First-principles data

Task: estimate the HSE result for As on O's site in monoclinic HfO2 (P21/c) (on the O site with 3 Hf neighbours at a mean 2.08 Å, net spin 0 μB at charge +3 and 1 μB at charge +2, in a metastable form at charge +3) (remark: it has rearranged away from the named sites; one charge is never the lowest (negative U); such barriers missed their lab check, and real ones can be far lower).
Answer: classical e⁻ capture barrier (CCD curve crossing, q_initial = +3) 0.92 eV and Marcus barrier height for electron trapping at the defect with charge +3 0.33 eV